{"compound": "SnGe3Se3Te", "space_group": "R3m", "method": "DFT (r2SCAN)", "atomic volume [Å^3/atom]": 26}
{"compound": "Ti2NbRu6Al3", "space_group": "P-3m1", "method": "r²SCAN+SOC", "atomic volume [Å^3/atom]": 14}